We ran PBEsol on Ta diffusion along the Σ5(310)[001] STGB in fcc Rh (remark: the same calculation in r2SCAN missed its lab check) and found that its Em of the Ta–vacancy complex on Rh sites, ∥ [001] is 1.23 eV, its Em of the Ta–vacancy complex on Rh sites, ∥ [1-30] is 1.37 eV, its migration energy of the Ta interstitial or interstitialcy along [001] is 0.72 eV and its migration energy of the Ta interstitial or interstitialcy along [1-30] is 0.90 eV.